{"compound": "EtOH adsorbed on hydroxylated wurtzite ZnO(0001), with 5.6 bridging OH per nm²", "system": "coverage 0.92 per nm², intact", "method": "HSE06-D3//r2SCAN+rVV10", "remark": "not checked against measurements; the slab has an unscreened polarization field; at best metastable, as a reacted form is lower in r2SCAN+rVV10; a bond of the surface opens", "E_ad (negative values indicate attraction to the surface) [eV]": -1.25}
{"compound": "adsorbed W(CO)₆ on β-Si₃N₄(0001) terminated with 6.0 F plus 6.0 NH per nm²", "system": "molecular adsorbate, areal density 0.67 nm⁻²", "method": "HSE06-D3//r2SCAN+rVV10", "remark": "not checked against measurements", "E_ad (negative values indicate attraction to the surface) [eV]": -0.60}
{"compound": "Si2H6 adsorbed on Si-terminated hexagonal MoSi2(10-11)", "method": "r2SCAN+rVV10//rev-vdW-DF2", "remark": "the same calculation in rev-vdW-DF2 missed its lab check", "adsorption energy, with more negative values meaning stronger binding [eV]": -0.36, "formation energy with SiH₄(g) and H₂(g) as reference states [eV]": -0.24}
{"compound": "HNEt2 adsorbed on α-cristobalite SiO2(101) with 4.9 single silanols per nm²", "system": "molecular adsorbate, areal density 0.61 nm⁻²", "method": "HSE06-D3//r2SCAN+rVV10", "remark": "the same calculation in r2SCAN+rVV10 missed its lab check; at best metastable, as a reacted form is lower in r2SCAN+rVV10", "E_ad (negative values indicate attraction to the surface) [eV]": -0.99}
{"compound": "Si(100)-(2×1) with one H on each dimer atom and adsorbed WCl₅", "system": "molecular adsorbate, areal density 0.85 nm⁻²", "method": "ωB97M-V//r2SCAN+rVV10", "remark": "not checked against measurements", "E_ad (negative values indicate attraction to the surface) [eV]": -0.86}
{"compound": "BH3 adsorbed on Rh(111) precovered with 4.0 Cl per nm²", "system": "1.01 nm² cell", "method": "RPBE//rev-vdW-DF2", "remark": "the same calculation in rev-vdW-DF2 missed its lab check on clean surfaces", "adsorption energy, with more negative values meaning stronger binding [eV]": -1.66, "adsorption energy difference from the bare surface (positive if weaker) [eV]": 0.38}
{"compound": "MoOCl₄ on the hydroxylated (001) facet of anatase-phase TiO₂ carrying 4.7 terminal OH groups per nm²", "system": "molecular adsorbate, areal density 0.78 nm⁻²", "method": "RPA+rSE@PBEsol//r2SCAN+rVV10", "remark": "not checked against measurements; the real surface's reconstruction is left out", "E_ad (negative values indicate attraction to the surface) [eV]": -1.25}
{"compound": "NH₃ on unpassivated, bare Ir(111)", "system": "molecular adsorbate, areal density 0.98 nm⁻²", "method": "rev-vdW-DF2", "remark": "the same calculation in r2SCAN+rVV10 missed its lab check", "E_ad (negative values indicate attraction to the surface) [eV]": -1.26}
{"compound": "HNMe2 adsorbed on bare bixbyite In2O3(111)", "system": "molecular adsorbate, areal density 0.56 nm⁻²", "method": "r2SCAN+rVV10", "E_ad (negative values indicate attraction to the surface) [eV]": -1.43}
{"compound": "SiCl₄(ads) on bare monoclinic-phase HfO₂(1̄11)", "system": "molecular adsorbate, areal density 0.76 nm⁻²", "method": "RPA@PBEsol//r2SCAN+rVV10", "remark": "not checked against measurements; at best metastable, as a reacted form is lower in r2SCAN+rVV10", "E_ad (negative values indicate attraction to the surface) [eV]": -1.52}
{"compound": "GaEt3 adsorbed on fluorinated α-Al2O3(0001), with 15.3 bridging F per nm²", "system": "coverage 0.73 per nm², intact", "method": "RPBE-D3//r2SCAN+rVV10", "remark": "not checked against measurements", "E_ad (negative values indicate attraction to the surface) [eV]": -0.59}
{"compound": "SiMe3(OMe) adsorbed on bare NiAl(110)", "system": "molecular adsorbate, areal density 1.08 nm⁻²", "method": "rev-vdW-DF2", "remark": "the same calculation in r2SCAN+rVV10 missed its lab check", "E_ad (negative values indicate attraction to the surface) [eV]": -0.66}